First-principles data

rev-vdW-DF2 run on atomic oxygen adsorbed on the Ru(0001) surface at a cyclopentadienyl precoverage of 1.9 nm⁻², cell cross-section 1.59 nm^2 (remark: this method missed its lab check on clean surfaces; the clean surface's cell may differ in width) finished: weakening of adsorption relative to the clean surface (positive if weaker) = 0.06 eV
r2SCAN+rVV10//rev-vdW-DF2 run on NH₂ adsorbed on Mo(110) with a precoverage of 2.9 (CH₃)₃CN nm⁻², cell cross-section 1.75 nm^2 (remark: the same calculation in rev-vdW-DF2 missed its lab check on clean surfaces; the clean surface's cell may differ in width) finished: weakening of adsorption relative to the clean surface (positive if weaker) = 0.24 eV
rev-vdW-DF2 run on Rh(acac) adsorbed on Rh(111) precovered with 2.5 I per nm², 1.57 nm² cell, acac: acetylacetonate (remark: this method missed its lab check on clean surfaces; the clean surface's cell may differ in width) finished: weakening of adsorption relative to the clean surface (positive if weaker) = -0.19 eV
RPBE//rev-vdW-DF2 run on O₂ adsorbed on the Ir(111) surface with 3.1 preadsorbed acetylacetonate ligands per nm², 1.61 nm² cell, acac: acetylacetonate (remark: the same calculation in rev-vdW-DF2 missed its lab check on clean surfaces; the layer rearranges into a lower form than its reference; an adsorbed state may be short-lived; the layer has a lower arrangement that the search missed; the search may have missed a lower arrangement of the layer; the clean surface's cell may differ in width) finished: weakening of adsorption relative to the clean surface (positive if weaker) = 0.57 eV